[r2SCAN] Si replacing Ti at the Σ5 [001] tilt boundary with symmetric (210) boundary planes in NaCl-structure TiN, areal solute density 1/0.80 nm⁻² (remark: not checked against measurements; the solute relaxes over 1 Å off that site): energy change on moving the solute from a substitutional site in bulk TiN to the most stable segregation site = -0.93 eV